Calculations on Sr$_3$Y$_2$Ge$_3$O$_{12}$ (space group Ia$\bar{3}$d, #230) with DFT-r2SCAN yield a one-dimensional rms displacement of Sr atoms at 298 K of 0.080 Å, a one-dimensional rms displacement of Y atoms at 298 K of 0.069 Å, a one-dimensional rms displacement of Ge atoms at 298 K of 0.064 Å and a one-dimensional rms displacement of O atoms at 298 K of 0.082 Å.